Simulation summary

We ran a mean-field microkinetic model on r2SCAN+rVV10//rev-vdW-DF2 (worse than guessing on published processes) on thermal ALD of RuAl on Al-terminated RuAl(100) from [RuCl2(CO)3]2, then Al(CH3)3, then H2 (doses: 10 Pa for 2 s then 100 Pa for 10 s then 100 Pa for 10 s, with 5 s purges) (remark: this model missed its lab check; growth from the precursor alone may be false; the model has no sink for the precursor's carbon, so any that stays limits growth; no growth of RuAl, with solid C favoured; that may be false, as this functional puts deposition too far uphill; the co-reactant alone keeps depositing its own metal) and found that its net GPC (Al, 300 °C) is 0.00 atoms/nm² and its net GPC (Ru, 300 °C) is 0.00 atoms/nm².